First-principles data

With harmonic transition-state theory on r2SCAN+rVV10//rev-vdW-DF2, we obtain for the reaction Ru(C2H5)Cl3* → Ru(C2H4)Cl3* + H* on Ru(0001) (remark: the same calculation in rev-vdW-DF2 missed its lab check on barriers) a lg(k_fwd/s⁻¹) at 200 °C of 7.8, a lg(k_fwd/s⁻¹) at 300 °C of 8.6, a lg(k_fwd/s⁻¹) at 400 °C of 9.3 and a base-10 logarithm of the per-site reverse rate constant in s⁻¹ at 300 °C and unit coverages of 2.6.
Calculations on the transfer of one H atom from adsorbed cyclo[CH2CH2CHCHCH] to the Si-terminated (111) face of NiSi2 to leave adsorbed CpH with harmonic transition-state theory on rev-vdW-DF2 (remark: this method missed its lab check on barriers; the barrier may be too low, as DFT didn't follow the whole path) yield a lg(k_fwd/s⁻¹) at 200 °C of 3.9, a lg(k_fwd/s⁻¹) at 300 °C of 5.7, a lg(k_fwd/s⁻¹) at 400 °C of 7.0 and a base-10 logarithm of the per-site reverse rate constant in s⁻¹ at 300 °C and unit coverages of 6.1.
With harmonic transition-state theory on RPBE//rev-vdW-DF2, we obtain for the reaction Ru(Me-amd)2(CO)2* → Ru(Me-amd)2(CO)* + CO* on Ru/Si-terminated CsCl-type RuSi(110) (Me-amd: N,N'-dimethylacetamidinate) (remark: no saddle, as the path falls straight to the products; the reactant is unbound in this method, so this means little) a lg(k_fwd/s⁻¹) at 200 °C of -4.4, a lg(k_fwd/s⁻¹) at 300 °C of -1.9 and a lg(k_fwd/s⁻¹) at 400 °C of -0.1.
With harmonic transition-state theory on optB88-vdW//rev-vdW-DF2, we obtain for the reaction Rh(acac)3* → Rh(acac)2* + acac* on Al/Rh-terminated RhAl(110) (acac: acetylacetonate) (remark: the same calculation in rev-vdW-DF2 missed its lab check on barriers; DFT didn't follow the whole path) a lg(k_fwd/s⁻¹) at 200 °C of 6.7, a lg(k_fwd/s⁻¹) at 300 °C of 7.8, a lg(k_fwd/s⁻¹) at 400 °C of 8.6, a base-10 logarithm of the per-site reverse rate constant in s⁻¹ at 300 °C and unit coverages of -10.2 and a common logarithm of the reaction probability per molecule striking the surface from the gas at 300 °C of -2.2.